Calculated properties

Calculations on an M-phase (P21/c) HfO₂ (001) film with 6 layers of metal ions and vacuum on both sides (2×1 cell, bare, doped with 2 N for O and 1 O vacancy per 53 Å² cell, dopants in the second cation layer) with one-shot HSE06 on r²SCAN+rVV10 orbitals and geometries (remark: not checked against measurements; the k-mesh can miss a band edge) yield a dopant-side surface ionization potential of 7.59 eV, an IP (far surface) of 7.78 eV, an E_vac − E_CBM at the surface near the dopants of 3.18 eV, a χ (surface far from the dopants) of 3.37 eV and a calculated electronic band gap (counting any surface states) of 4.4 eV. Calculations on an unsupported (101) nanosheet comprising 8 cationic layers of orthorhombic Pca21-ZrO₂ (polar axis c, 1×2 cell, with 3 × (OH⁻ added on the positive face and H⁺ added on the negative face) per 74 Å² cell) with one-shot HSE06 on r²SCAN+rVV10 orbitals and geometries (remark: this method missed its lab check; sensitive to the arrangement of H; the k-mesh can miss a band edge) yield an ionization energy from the bulk VBM at the positive polar surface of 7.20 eV and an E_vac − E_VBM(bulk) at the negative polar surface of 6.28 eV. With HSE06 on r²SCAN+rVV10 geometries, we obtain for an unsupported (010) nanosheet comprising 6 cationic layers of orthorhombic Pca21-Hf₀.₅Zr₀.₅O₂ (polar axis c, Hf and Zr in alternate planes, at +1.5% biaxial strain, bare) (remark: not checked against measurements; it may have no barrier to the lower form; only metastable; the k-mesh can miss a band edge) a mean IE of the two faces of 8.12 eV, an electron affinity χ (two-surface average) of 2.98 eV and a calculated electronic band gap (counting any surface states) of 5.1 eV.